First-principles data

BaRh$_6$Si$_4$ [P$\bar{6}$m2]
functional: PBEsol+DMFT
largest local d moment surviving at long times in the paramagnet: 0.039 μ_B
max. d-shell μ$_{inst}$: 1.166 μ_B

V$_2$TaNbO$_8$(0 0 1) [Immm], 10.0 Å film
functional: PBEsol+DMFT
largest local d moment surviving at long times in the paramagnet: 1.949 μ_B
max. d-shell μ$_{inst}$: 2.170 μ_B

ZrPd$_2$Ag [P4/mmm]
functional: PBEsol+DMFT
largest local d moment surviving at long times in the paramagnet: 0.008 μ_B
max. d-shell μ$_{inst}$: 0.749 μ_B
quasiparticle mass enhancement factor m*/m$_b$: 1.008

Fe$_2$AlB$_2$ [Cmmm], Zn substituting for Al, 10% Zn
functional: PBEsol+DMFT
largest local d moment surviving at long times in the paramagnet: 0.682 μ_B
max. d-shell μ$_{inst}$: 1.772 μ_B

CrCo4Ga3 [P4/mmm], neutral Co-on-Cr antisite, 32-atom cell
functional: PBEsol+DMFT
largest local d moment surviving at long times in the paramagnet: 2.114 μ_B
max. d-shell μ$_{inst}$: 2.806 μ_B

D019 MoCo$_3$, W substituting for Mo, 25% W
functional: PBEsol+DMFT
largest local d moment surviving at long times in the paramagnet: 0.235 μ_B
max. d-shell μ$_{inst}$: 1.766 μ_B

NiSe$_2$ [P$\bar{3}$m1], two-dimensional crystal, 3 layers
functional: PBEsol+DMFT
largest local d moment surviving at long times in the paramagnet: 0.102 μ_B
max. d-shell μ$_{inst}$: 1.089 μ_B
quasiparticle mass enhancement factor m*/m$_b$: 1.142

Fe6Al2B [P-62m], neutral B-on-Al antisite, 27-atom cell
functional: PBEsol+DMFT
largest local d moment surviving at long times in the paramagnet: 1.789 μ_B
max. d-shell μ$_{inst}$: 2.297 μ_B

Cr$_2$TaNbC$_4$ [R$\bar{3}$m], W substituting for Nb, 1 in 4
functional: PBEsol+DMFT
largest local d moment surviving at long times in the paramagnet: 1.239 μ_B
max. d-shell μ$_{inst}$: 2.204 μ_B

Zr$_2$MoB$_6$ [P6/mmm]
functional: PBEsol+DMFT
largest local d moment surviving at long times in the paramagnet: 0.291 μ_B
max. d-shell μ$_{inst}$: 1.734 μ_B
quasiparticle mass enhancement factor m*/m$_b$: 1.192

Ti$_4$Nb$_2$CN$_5$ [C2/m], O substituting for N (site 3 of 3), 1 in 15
functional: PBEsol+DMFT
largest local d moment surviving at long times in the paramagnet: 0.107 μ_B
max. d-shell μ$_{inst}$: 1.617 μ_B

Ba3MnSn2O9 [P-3m1]
functional: PBEsol+DMFT
largest local d moment surviving at long times in the paramagnet: 3.021 μ_B
max. d-shell μ$_{inst}$: 3.218 μ_B

stannite Cu$_2$HgSnS$_4$, Co substituting for Hg, 1 in 4
functional: PBEsol+DMFT
largest local d moment surviving at long times in the paramagnet: 2.829 μ_B
max. d-shell μ$_{inst}$: 2.878 μ_B

Co$_2$VSi$_2$ [I4/mmm]
functional: PBEsol+DMFT
largest local d moment surviving at long times in the paramagnet: 0.747 μ_B
max. d-shell μ$_{inst}$: 2.086 μ_B
quasiparticle mass enhancement factor m*/m$_b$: 1.619

15R-SiC [R3m], Nb substituting for Si (site 2 of 5), 1 in 20
functional: PBEsol+DMFT
largest local d moment surviving at long times in the paramagnet: 0.525 μ_B
max. d-shell μ$_{inst}$: 1.685 μ_B

Ni$_3$In [P6$_3$/mmc]
functional: PBEsol+DMFT
largest local d moment surviving at long times in the paramagnet: 0.172 μ_B
max. d-shell μ$_{inst}$: 1.001 μ_B

Ti$_4$MnSe$_8$ [I$\bar{4}$m2]
functional: PBEsol+DMFT
largest local d moment surviving at long times in the paramagnet: 4.304 μ_B
max. d-shell μ$_{inst}$: 4.368 μ_B

A15 Nb3Sn [Pm-3n], Na substituting for Sn, 25% Na
functional: PBEsol+DMFT
largest local d moment surviving at long times in the paramagnet: 0.170 μ_B
max. d-shell μ$_{inst}$: 1.759 μ_B

VRu3, (111) film, about 9 Å thick, with Ni for the outermost Ru
functional: PBEsol+DMFT
largest local d moment surviving at long times in the paramagnet: 0.369 μ_B
max. d-shell μ$_{inst}$: 1.971 μ_B
quasiparticle mass enhancement factor m*/m$_b$: 1.438

Mg$_2$Fe$_3$P [R$\bar{3}$m], In substituting for Mg, 12.5% In
functional: PBEsol+DMFT
remark: not the ground state
largest local d moment surviving at long times in the paramagnet: 1.279 μ_B
max. d-shell μ$_{inst}$: 2.042 μ_B

K$_2$PdF$_3$Cl [Amm2], In substituting for Pd, 1 in 4
functional: PBEsol+DMFT
largest local d moment surviving at long times in the paramagnet: 1.765 μ_B
max. d-shell μ$_{inst}$: 1.824 μ_B

Rb$_2$MnCu$_2$Te$_4$, (110)-oriented film, about 8 Å thick (on the ordered crystal's own axes)
functional: PBEsol+DMFT
largest local d moment surviving at long times in the paramagnet: 3.887 μ_B
max. d-shell μ$_{inst}$: 4.044 μ_B

BaCu$_3$O$_4$ [Cmmm]
functional: PBEsol+DMFT
largest local d moment surviving at long times in the paramagnet: 0.456 μ_B
max. d-shell μ$_{inst}$: 0.909 μ_B

Rh7Pt2 [P-31m]
functional: PBEsol+DMFT
largest local d moment surviving at long times in the paramagnet: 0.160 μ_B
max. d-shell μ$_{inst}$: 1.318 μ_B
quasiparticle mass enhancement factor m*/m$_b$: 1.205

CsCl-type CoSi [Pm-3m], Ti substituting for Co, 6.25% Ti
functional: PBEsol+DMFT
largest local d moment surviving at long times in the paramagnet: 0.376 μ_B
max. d-shell μ$_{inst}$: 1.668 μ_B

Mn$_2$IrSi [F$\bar{4}$3m], Ge substituting for Si, 1 in 8
functional: PBEsol+DMFT
largest local d moment surviving at long times in the paramagnet: 2.995 μ_B
max. d-shell μ$_{inst}$: 3.262 μ_B

WVO$_4$(1 0 0) [Pmn2$_1$], 5.6 Å film
functional: PBEsol+DMFT
largest local d moment surviving at long times in the paramagnet: 1.918 μ_B
max. d-shell μ$_{inst}$: 2.177 μ_B

MoN [P6$_3$/mmc], Sr substituting for Mo (site 1 of 2), 1 in 16
functional: PBEsol+DMFT
largest local d moment surviving at long times in the paramagnet: 0.171 μ_B
max. d-shell μ$_{inst}$: 1.671 μ_B

IrNiSn$_4$ [P4/mmm]
functional: PBEsol+DMFT
largest local d moment surviving at long times in the paramagnet: 0.033 μ_B
max. d-shell μ$_{inst}$: 0.955 μ_B
quasiparticle mass enhancement factor m*/m$_b$: 1.054

CrSnO2 [P63/mmc], neutral Sn-on-Cr antisite, 32-atom cell
functional: PBEsol+DMFT
largest local d moment surviving at long times in the paramagnet: 2.935 μ_B
max. d-shell μ$_{inst}$: 3.068 μ_B

AsNbO$_4$ [P$\bar{1}$], neutral Nb on the As site, 36-atom cell
functional: PBEsol+DMFT
largest local d moment surviving at long times in the paramagnet: 1.136 μ_B
max. d-shell μ$_{inst}$: 1.728 μ_B

Mn2Zr3S8 [C2/m]
functional: PBEsol+DMFT
largest local d moment surviving at long times in the paramagnet: 4.746 μ_B
max. d-shell μ$_{inst}$: 4.774 μ_B